Simulation summary

CuSSe in Pca2<sub>1</sub>, orthorhombic was studied in DFT (r2SCAN), where its magnetic moment equals 0.00 μB/atom.